First-principles data

r2SCAN+rVV10 predicts that the (130) surface of BaYAgSe2S (Cmcm) (ending in Ag over BaS) has a surface energy per unit area of 0.6 J m⁻².
r2SCAN+rVV10 with HSE06 band edges predicts that a S antisite on the Bi site in Bi2Se2S (R3m) (Wyck. 3a, frac. coords. 0 0 0.2) has a charge-state transition level (+/-) referenced to the VBM of 0.53 eV and a charge-state transition level (+/-) under the CBM of 0.59 eV.